Calculated properties

B1 Ga2 Mn2 Y2 [No. 12] (-1% (100) biaxial strain) was studied in HISS (remark: doubtful: it relaxed to a cell whose proportions differ from the given one's by over 8%), where its density of states within about 0.2 eV of the Fermi level equals 0.273 states/eV per atom, its energy relative to the unstrained cell equals 2.298 meV/atom and its mean in-plane stress, positive in tension equals -1.962 GPa.